Formula, Symmetry, System, Method, Remark, Result
HfSn2Te5Se, -, sheet, GGA-PBE, -, density of states within about 0.4 eV of the Fermi energy 0.363 states/eV per atom
TiTaAg₃Al₃, Pmm2, -, r²SCAN, -, density of states within about 0.4 eV of the Fermi energy 0.678 states/eV per atom
TaSiAs, P4/nmm, "Al substituting for Si, 1 in 8", AM05, -, density of states within about 0.4 eV of the Fermi energy 0.239 states/eV per atom
TiMoS₂Se₂, P3m1, -, LDA, -, density of states within about 0.4 eV of the Fermi energy 0.306 states/eV per atom
Zr₃CN₂, P1̄, "neutral N self-interstitial (Nᵢ), 24-atom host supercell", GGA-PBE, -, density of states within about 0.4 eV of the Fermi energy 0.271 states/eV per atom
SnSiGe₂, R3m, "neutral vacancy on the Sn sublattice (V(Sn)) (site 1 of 2), 32-atom host supercell", GGA-PBEsol, -, density of states within about 0.4 eV of the Fermi energy 0.231 states/eV per atom
Au₂ZnSnTe₄, I4̄2m, "substitutional Bi impurity at the Sn site (Bi(Sn)), on 1 of 4 sublattice sites", optB88-vdW, -, density of states within about 0.4 eV of the Fermi energy 0.295 states/eV per atom
LaS, Immm, -, GGA-PBEsol, -, density of states within about 0.4 eV of the Fermi energy 0.520 states/eV per atom; orientationally averaged unscreened plasma frequency 5.923 eV; ρ0λ averaged over transport directions 10.91 10⁻¹⁶ Ω m²
Sn₂WMoS₈, Pmm2, "substitutional Sb impurity at the Sn site (Sb(Sn)) (site 1 of 2), on 1 of 4 sublattice sites", optB88-vdW, -, density of states within about 0.4 eV of the Fermi energy 0.350 states/eV per atom
MoSiC₂, P3m1, "neutral C self-interstitial (Cᵢ), 32-atom host supercell", rev-vdW-DF2, -, density of states within about 0.4 eV of the Fermi energy 0.341 states/eV per atom
orthorhombic OsB₂, Pmmn, -, LDA, -, density of states within about 0.4 eV of the Fermi energy 0.224 states/eV per atom
ZrTiNbN₃, C2, -, GGA-PBEsol, -, density of states within about 0.4 eV of the Fermi energy 0.408 states/eV per atom
HfTi5N6, C2/m, -, r²SCAN, -, density of states within about 0.4 eV of the Fermi energy 0.384 states/eV per atom
CoNiGeSi, Pmm2, "substitutional Cu impurity at the Ni site (Cu(Ni)), 25% Cu doping", GGA-PBEsol, "doubtful: the average over energy may be far from the value at the Fermi level itself, and can even change the other way", density of states within about 0.4 eV of the Fermi energy 0.485 states/eV per atom
Zr₄GaAlC₂, P6̄m2, "neutral vacancy on the Zr sublattice (V(Zr)) (site 2 of 2), 32-atom host supercell", GGA-PBE, -, density of states within about 0.4 eV of the Fermi energy 0.515 states/eV per atom
YHfC₄, Pmmm, -, GGA-PBE, -, density of states within about 0.4 eV of the Fermi energy 0.198 states/eV per atom
Pt, -, "Cu at a substitutional site (Cu(Pt)), on 1 of 27 sublattice sites", LDA, -, density of states within about 0.4 eV of the Fermi energy 1.464 states/eV per atom
TiMoAl4, Amm2, "Zn substituting for Al (site 3 of 4), 1 in 24", GGA-PBEsol, -, density of states within about 0.4 eV of the Fermi energy 0.597 states/eV per atom
Ti₈C₅, R3̄m, "neutral vacancy on the C sublattice (V(C)) (site 2 of 3), 26-atom host supercell", GGA-PBE, -, density of states within about 0.4 eV of the Fermi energy 0.517 states/eV per atom
Mo₂Ta₂S₇Se, P3m1, "substitutional Cl impurity at the S site (Cl(S)) (site 7 of 7), on 1 of 21 sublattice sites", LDA, doubtful, density of states within about 0.4 eV of the Fermi energy 0.305 states/eV per atom
Ta₄Nb₄C₇P, Imm2, -, GGA-PBE, -, "density of states within about 0.4 eV of the Fermi energy 0.686 states/eV per atom; E_mix (ref. TaNbP₂ and TaNbC₂, both Pmm2) 71.93 meV per atom"
SnGe, P6₃mc, -, LDA, -, density of states within about 0.4 eV of the Fermi energy 0.072 states/eV per atom
Ti₂C, Fd3̄m, "neutral interstitial H (Hᵢ), 24-atom host supercell", GGA-PBEsol, -, density of states within about 0.4 eV of the Fermi energy 0.500 states/eV per atom
PtCuAl₂, P4/mmm, "substitutional Ir impurity at the Pt site (Ir(Pt)), 12.5% Ir doping", GGA-PBEsol, -, density of states within about 0.4 eV of the Fermi energy 0.268 states/eV per atom